When orthorhombic AgPtMo3W3 [Pmmm, No. 47] is calculated with PET-MAD-S 1.6 (machine-learned potential), the V/N is 16 Å³ per atom. When a free-standing 2D crystal of CuSnO2 (+2.4% uniaxial strain in its plane, at right angles to a shortest lattice vector) is calculated with DFT-PBE, the work function Φ is 5.2 eV.